Computed values

lanthanum molybdenum oxide (La₆MoO₁₂) in R3̄, #148, at 2 GPa
functional: DFT (PBEsol)
static relative permittivity: 27

calcium copper selenide (CaCu₂Se₂) in P3̄m1, #164
functional: DFT (LDA)
remark: doubtful
static relative permittivity: 15